Computed values

Calculations on MoOCl4 adsorbed on (101)-oriented α-cristobalite SiO$_{2}$ capped with 4.9 Cl atoms per nm² of surface (1.63 nm² cell) with rev-vdW-DF2//r2SCAN+rVV10 (remark: not checked against measurements) yield a molecular adsorption energy (negative if bound) of -0.40 eV. Calculations on tricarbonyl(trimethylenemethane)ruthenium adsorbed on adsorbate-free amorphous HfO$_{2}$ (1.19 nm² cell) with ωB97M-V//r2SCAN+rVV10 (remark: not checked against measurements; one patch of a glass that a learned potential made; the adsorbed molecule has a nearly broken bond) yield a molecular adsorption energy (negative if bound) of -1.16 eV.